Task: estimate the hybrid DFT (HSE06) result for a (100) film of Ta2NbAl2 (about 14 Å thick (on the ordered crystal's own axes), with Ga for the outermost Al).
Answer: density of states within about 0.2 eV of the Fermi energy 0.447 states/eV per atom

Task: estimate the HISS+SOC result for Rb3CoH6 (1 1 0) [Fm-3m] (8.9 Å slab).
Answer: ionisation energy 5.04 eV